Computed values

Al2GaInN4 [Pm], +2.4% biaxial strain parallel to (010)
functional: PBEsol
orientationally averaged effective hole mass (harmonic average): 0.475 m_e
strain energy: 14.94 meV/atom
mean in-plane normal stress in the tension-positive convention: 8.403 GPa